First-principles data

Q: What does DFT (LDA) give for MgS3SeZn3 (R3m)?
A: The computed smallest direct gap is 1.828 eV.

Task: estimate the evGW0@PBEsol result for the sodium lithium titanium sulfide NaLi3TiS4 (P-43m).
Answer: computed smallest direct gap 5.803 eV

Task: estimate the HISS result for Be2Cd2S3Se (P3m1).
Answer: computed smallest direct gap 2.444 eV

Task: estimate the MVS result for LiSbTe2 (R-3m).
Answer: computed smallest direct gap 1.540 eV

Q: What does N12-SX give for beryllium telluride (BeTe) (F-43m)?
A: The computed smallest direct gap is 4.427 eV.
In the lab, it shows a smallest direct gap of 4.1 eV (zinc blende, 300 K, optical reflection).

Task: estimate the DD-PBE0 result for LuZnAsO (P4/nmm).
Answer: computed smallest direct gap 1.676 eV

Q: What does evGW0@r2SCAN give for C2NaSe2 (C2/m)?
A: The computed smallest direct gap is 2.368 eV.

Task: estimate the hybrid DFT (HSE06) result for B2CaS4 (Cccm).
Answer: computed smallest direct gap 3.324 eV

Q: What does HSE12s give for CdSb-type zinc monoarsenide (-0.8% uniaxial strain along [010])?
A: The computed smallest direct gap is 1.531 eV.

Task: estimate the r2SCAN+rVV10 result for the lanthanum scandium nitride LaSc3N4 (P-43m).
Answer: computed smallest direct gap 2.435 eV

Q: What does TASK give for In3Na3S5Se (P31m)?
A: The computed smallest direct gap is 3.320 eV.

Q: What does HSEsol give for the scandium indium nitride ScInN2 (I41/amd)?
A: The computed smallest direct gap is 2.729 eV.